Computed values

formula; case; method; remark; thermodynamic threshold energy at 0 K [eV]
gas-phase dissociative ionization e⁻ + WO(OMe)2 → WO(OMe) + OCH3⁺ (rearranged) + 2 e⁻; -; CCSD(T)//ωB97X-D3(BJ); not checked against measurements; 12.12
the gas-phase ion-pair formation e⁻ + HfCl3(SMe) → HfCl2(SMe)⁺ (rearranged) + Cl⁻ + e⁻; -; B2GP-PLYP-D3(BJ)//ωB97X-D3(BJ); not checked against measurements; 8.98
dissociative attachment process e + CHFBrI → H + CFBrI⁻ in the gas phase; -; B2GP-PLYP-D3(BJ)//ωB97X-D3(BJ); not checked against measurements; 1.62
dissociative electron ionisation of an isolated GeH(SiH₃) molecule giving neutral Ge(SiH₃), H⁺ and 2 outgoing electrons; -; CCSD(T)//ωB97X-D3(BJ); not checked against measurements; 16.50
the gas-phase ion-pair formation e⁻ + C6H5F → Ph⁺ + F⁻ + e⁻; parent molecule: fluorobenzene; ωB97M-V//ωB97X-D3(BJ); not checked against measurements; 10.26
the gas-phase ion-pair formation e⁻ + MoCp2Cl2 → MoCpCl2⁺ + Cp⁻ + e⁻; -; r2SCAN-D4//ωB97X-D3(BJ); not checked against measurements; 7.76
electron-impact fragmentation of Mo(CO)₅(PH₃) gas into the anion Mo(CO)₄(PH₃)⁻ and the cation CO⁺; -; ωB97M-V//ωB97X-D3(BJ); not checked against measurements; 14.39
the gas-phase dissociative ionization e⁻ + Sn(CF3) → Sn⁺ + CF3 + 2 e⁻; -; ωB97M-V//ωB97X-D3(BJ); not checked against measurements; 9.40
gas-phase dissociative ionization e⁻ + InCl(NEt2) → InCl + NEt2⁺ (rearranged) + 2 e⁻; -; r2SCAN-D4//ωB97X-D3(BJ); not checked against measurements; 5.84
gas-phase dissociative electron attachment e⁻ + In(C5Me5)Me → InMe⁻ + C5Me5; -; PBE0-D3(BJ)//ωB97X-D3(BJ); not checked against measurements; 0.73
the gas-phase dissociative ionization e⁻ + CoH(CO)3 → Co(CO)3 + H⁺ + 2 e⁻; -; ωB97M-V//ωB97X-D3(BJ); "not checked against measurements; unsure, as CCSD(T) disagrees; the double hybrid and the other functionals disagree"; 15.67
the gas-phase dissociative electron attachment e⁻ + HfF3(OH) → HfF3⁻ + OH; -; ωB97M-V//ωB97X-D3(BJ); not checked against measurements; 4.56
gas-phase dissociative ionization e⁻ + Me2NNH2 → CH3N(CH2)NH2 + H⁺ + 2 e⁻; parent molecule: 1,1-dimethylhydrazine; ωB97M-V//ωB97X-D3(BJ); -; 17.36
the gas-phase dissociative ionization e⁻ + AlH(NMe3) → Al(NMe3)⁺ + H + 2 e⁻; -; PBE0-D3(BJ)//ωB97X-D3(BJ); not checked against measurements; 7.66
dissociative electron ionisation of an isolated GeH₂FCl molecule giving neutral GeH₂Cl, F⁺ and 2 outgoing electrons; -; r2SCAN-D4//ωB97X-D3(BJ); not checked against measurements; 22.82
dissociative attachment process e + PdI₂ → I + PdI⁻ in the gas phase; -; r2SCAN-D4//ωB97X-D3(BJ); not checked against measurements; -0.34
gas-phase dissociative attachment (e + TaCl₂(OH) → OH⁻ + TaCl₂); -; CCSD(T)//ωB97X-D3(BJ); "not checked against measurements; a ground state's spin is unsure"; 3.65
dissociative attachment process e + AlFI₂ → I⁻ + AlFI in the gas phase; -; PBE0-D3(BJ)//ωB97X-D3(BJ); not checked against measurements; 0.37
gas-phase dissociative electron attachment e⁻ + Ir(Me-amd)(C2H4) → Ir(C2H4) + Me-amd⁻; Me-amd: N,N'-dimethylacetamidinato; B2GP-PLYP-D3(BJ)//ωB97X-D3(BJ); not checked against measurements; 2.04
dissociative attachment process e + CHClI → I + CHCl⁻ in the gas phase; -; B2GP-PLYP-D3(BJ)//ωB97X-D3(BJ); not checked against measurements; 1.18
gas-phase dissociative ionization e⁻ + BMe2F → BMeF⁺ + CH3 + 2 e⁻; -; r2SCAN-D4//ωB97X-D3(BJ); not checked against measurements; 11.23
gas-phase dissociative electron attachment e⁻ + Ta(NEt)Cl3 → TaCl3 + NEt⁻; -; B2GP-PLYP-D3(BJ)//ωB97X-D3(BJ); "not checked against measurements; a ground state's spin is unsure"; 6.29
the gas-phase dissociative electron attachment e⁻ + ZnEt2(OH2) → ZnEt(OH2)⁻ (as loosely held pieces) + C2H5; -; B2GP-PLYP-D3(BJ)//ωB97X-D3(BJ); not checked against measurements; 1.76
dissociative attachment process e + Si(GeH₃)F₃ → F + Si(GeH₃)F₂⁻ in the gas phase; -; PBE0-D3(BJ)//ωB97X-D3(BJ); not checked against measurements; 4.53